Computed values

crystal & symmetry & theory & remark & formation energy referenced to the Pm phases of Ga$_{3}$Nb$_{3}$N$_{8}$ and Al$_{3}$Nb$_{3}$N$_{8}$ [meV per atom] \\
\hline
Al$_{2}$GaNb$_{3}$N$_{8}$ & #6 & PBE0 & doubtful: it includes the strain energy of another functional's geometry & -0.856 \\